Simulation summary

Within r²SCAN, a nitrogen atom occupying an oxygen lattice site in yttrium copper oxide (YCu6O8) in #225 (on 1 of 32 sublattice sites) is found to have a length of lattice vector a of 9.211 Å, an average of the 3 shortest interatomic distances from the doping site of 1.872 Å and a lattice volume change on a per-atom basis of -0.060 %. Within r²SCAN, intermetallic MgAg6Al in #187 is found to have a length of lattice vector a of 5.769 Å and a c-axis lattice parameter of 4.717 Å. Within PBEsol+DMFT, palladium gallium oxide (PdGaO2) in #194 is found to have a largest paramagnetic-state d-shell local moment at long times of 0.092 Bohr magnetons and a largest instantaneous d-shell moment m_inst of 0.884 Bohr magnetons. A 2D sheet of TaMoS3Se in #8 (2-layer-thick film) was studied in rVV10 (remark: doubtful), where its work function φ equals 5.86 eV. an intermetallic K2Pt(110) slab in #225 (10.6-Å-thick slab) was studied in HISS, where its CBM depth below vacuum equals 1.80 eV. Within HSE, a neutral Au vacancy in MnAu2Al in P63/mmc (32-atom cell) is found to have a density of states N(E) averaged over approximately EF ± 0.4 eV of 0.267 states/eV per atom, a spin polarisation in the vicinity of the Fermi level of -11.31 %, a total spin moment per cell of 35.72 Bohr magnetons and a largest local magnetic moment (spin contribution) of 4.605 Bohr magnetons. Within LDA, HfPtSe2Te2 in #8 is found to have a density of states N(E) averaged over approximately EF ± 0.2 eV of 0.243 states/eV per atom. A neutral O interstitial in Zn2CrAl3O8 in R-3m (28-atom cell) was studied in PBEsol+DMFT, where its largest paramagnetic-state d-shell local moment at long times equals 2.922 Bohr magnetons and its largest instantaneous d-shell moment m_inst equals 3.062 Bohr magnetons. Within r²SCAN, Na substituting for Nb in Nb3Te4 in P63/m (1 in 18) is found to have a substitution energy of 0.29 eV. The (010) surface of Ta2Pd in Fmmm (12.8 Å film) was studied in GGA-PBEsol, where its work function φ equals 4.37 eV. a BaAsF(110) slab in #63 (8.5-Å-thick slab) was studied in r²SCAN, where its surface energy γ equals 0.66 J/m². Within GGA-PBEsol, Nb substituting for Pd in TiPdGe in P-62m (5.56% Nb) is found to have a density of states N(E) averaged over approximately EF ± 0.4 eV of 0.608 states/eV per atom.